## Be/Hf co-doped zinc-blende GaN (12.5% Be and 12.5% Hf, as fractions of cation sites), unstressed, disorder represented by a single Ga36Be6Hf6N48 quasirandom cell
HSE06 on r2SCAN+rVV10 geometries results
remark: this method missed its lab check
computed band gap (counting any defect levels): 3.3 eV

## wurtzite AlN in which Hf replaces 2.08% of the cations and C replaces 2.08% of the anions, fully relaxed, one Al47HfCN47 SQS, lowest unconstrained polarization switching pathway found for 48 f.u.
HSE06 on r2SCAN+rVV10 geometries results
computed band gap (at the transition state): 4.8 eV

## Cr-substituted GaN in the rocksalt structure (Cr cation-site fraction 25%), unstressed, disorder represented by a single Ga36Cr12N48 quasirandom cell
LDA results
remark: the same calculation in HSE06 missed its lab check; an electronic state is unsure
computed band gap (counting any defect levels): 0.0 eV

## wurtzite-structure ZnO containing 16.7 at.% lithium and 16.7 at.% gallium relative to total cations, fully relaxed, one Zn32Li8Ga8O48 SQS, lowest unconstrained polarization switching pathway found for 48 f.u.
HSE06 on r2SCAN+rVV10 geometries results
computed band gap (at the transition state): 2.4 eV

## NaCl-type ZnO with La on 8.33% of cation sites, compensated by 4.17% cation-site vacancies, unstressed, disorder represented by a single Zn42La4O48 quasirandom cell
HSE06 on r2SCAN+rVV10 geometries results
remark: this method missed its lab check
computed band gap (counting any defect levels): 3.1 eV

## antipolar orthorhombic (Pbca) Hf0.5Zr0.5O2 with Ca on 3.12% of the cation sites and W on 3.12% of the cation sites, stress-free, one quasi-random Hf15Zr15CaWO64 cell
LDA results
remark: not checked against measurements
computed band gap (counting any defect levels): 2.5 eV

## Be/Ti co-substituted AlN in the layered hexagonal phase, kept flat, with cation-site fractions of 25% and 25%, respectively, unstressed, disorder represented by a single Al24Be12Ti12N48 quasirandom cell
HSE06 on r2SCAN+rVV10 geometries results
remark: this method missed its lab check
computed band gap (counting any defect levels): 1.2 eV

## wurtzite-structure GaN containing 16.7 at.% calcium and 16.7 at.% titanium relative to total cations, (0001)-oriented film at 0% epitaxial strain, biaxial, one Ga32Ca8Ti8N48 special quasirandom structure, uniform switching through the hexagonal layered (h-BN-type) phase
HSE06 on r2SCAN+rVV10 geometries results
computed band gap (at the transition state): 2.3 eV

## Mg-W co-doped Pbcn HfO2 (3.12 cat.% Mg, 3.12 cat.% W), unstressed, disorder represented by a single Hf30MgWO64 quasirandom cell
GGA-PBEsol results
remark: not checked against measurements
computed band gap (counting any defect levels): 3.0 eV

## polar orthorhombic (Pca21) ZrO2 with La on 6.25% of the cation sites and Nb on 6.25% of the cation sites, (001) film at 0% biaxial strain, one quasi-random Zr28La2Nb2O64 cell, uniform polarization reversal with the polar and spacer layers swapping roles
HSE06 on r2SCAN+rVV10 geometries results
computed band gap (at the transition state): 4.8 eV

## polar orthorhombic (Pca21) ZrO2 with uncompensated vacancies on 3.12% of the O sites, (111) film at -2% biaxial strain, Zr32O62 cell, uniform polarization reversal through the tetragonal structure
HSE06 on r2SCAN+rVV10 geometries results
computed band gap (at the transition state): 2.0 eV

## a (111) superlattice of rock-salt MgO and BeO, 1 and 1 cation planes in turn, stress-free, space group R3
DD-PBE0 on r2SCAN+rVV10 geometries results
remark: not checked against measurements; the rock-salt cell is probably only metastable; the structure is a saddle, not a minimum
computed band gap: 8.3 eV

## (Sc, V) co-doped monoclinic ZrO2 (P21/c) with 3.12% Sc and 3.12% V on the cation sites, unstressed, disorder represented by a single Zr30ScVO64 quasirandom cell
HSE06 on r2SCAN+rVV10 geometries results
remark: not checked against measurements
computed band gap (counting any defect levels): 3.2 eV

## layered hexagonal (held flat) AlN with Ca on 8.33% of the cation sites and Hf on 8.33% of the cation sites, clamped to the wurtzite phase's (0001) plane at +3% biaxial strain, one quasi-random Al40Ca4Hf4N48 cell
r2SCAN+rVV10 results
remark: the same calculation in HSE06 missed its lab check
computed band gap (counting any defect levels): 2.2 eV

## zinc blende Zn0.67Mg0.33O with Si on 2.08% of the cation sites and compensating vacancies on 2.08% of the cation sites, stress-free, one quasi-random Zn30Mg16SiO48 cell
GGA-PBEsol results
remark: the same calculation in HSE06 missed its lab check
computed band gap (counting any defect levels): 1.1 eV

## P-substituted zinc blende Al0.67Sc0.33N (4.17% of anion sites), unstressed, disorder represented by a single Al32Sc16P2N46 quasirandom cell
r²SCAN results
remark: the same calculation in HSE06 missed its lab check
computed band gap (counting any defect levels): 2.6 eV

## polar Pca2₁ phase of Hf0.5Zr0.5O2 with 6.25 cat.% Ba and compensating vacancies on 3.12% of O sites, (111) film with εxx = εyy = -2% in the film plane, one Hf15Zr15Ba2O62 SQS supercell, homogeneous reversal via space group Pbcm, O atoms traversing the cation planes
HSE06 on r2SCAN+rVV10 geometries results
computed band gap (at the transition state): 5.2 eV

## Be/Sn co-doped zinc-blende GaN (4.17% Be and 4.17% Sn, as fractions of cation sites), unstressed, disorder represented by a single Ga44Be2Sn2N48 quasirandom cell
HSE06 on r2SCAN+rVV10 geometries results
remark: this method missed its lab check
computed band gap (counting any defect levels): 2.8 eV

## O-deficient, Ga-doped monoclinic Hf0.25Zr0.75O2 (P21/c), 6.25% of cation sites holding Ga and 1.56% of O sites empty for charge neutrality, unstressed, disorder represented by a single Zr23Hf7Ga2O63 quasirandom cell
HSE06 on r2SCAN+rVV10 geometries results
remark: not checked against measurements
computed band gap (counting any defect levels): 5.3 eV

## (Ge, Ti) co-doped monoclinic Hf0.5Zr0.5O2 (P21/c) with 3.12% Ge and 3.12% Ti on the cation sites, unstressed, disorder represented by a single Hf15Zr15GeTiO64 quasirandom cell
HSE06 on r2SCAN+rVV10 geometries results
remark: not checked against measurements
computed band gap (counting any defect levels): 4.7 eV

## non-polar orthorhombic (Pbcn) HfO2 with In on 6.25% of the cation sites and compensating vacancies on 1.56% of the O sites, clamped to the polar phase's (001) plane at 0% biaxial strain, in its own lowest orientation, one quasi-random Hf30In2O63 cell
r²SCAN results
remark: not checked against measurements
computed band gap (counting any defect levels): 3.7 eV

## wurtzite-structure AlN containing 16.7 at.% zinc and 16.7 at.% zirconium relative to total cations, film orientation (0001), -1% biaxial strain, single quasi-random Al32Zn8Zr8N48 supercell, lowest unconstrained path located for switching 48 formula units
HSE06 on r2SCAN+rVV10 geometries results
computed band gap (at the transition state): 3.0 eV

## Y,Gd-codoped m-ZrO2 (P21/c), 3.12% Y and 3.12% Gd per cation site, compensating V_O on 1.56% of O sites, unstressed, disorder represented by a single Zr30YGdO63 quasirandom cell
HSE results
remark: not checked against measurements; 4f levels left out
computed band gap (counting any defect levels): 5.2 eV

## m-phase Hf0.25Zr0.75O2 (P21/c) with a titanium content of 3.12% of all cations, unstressed, disorder represented by a single Zr24Hf7TiO64 quasirandom cell
HSE06 on r2SCAN+rVV10 geometries results
remark: not checked against measurements
computed band gap (counting any defect levels): 4.7 eV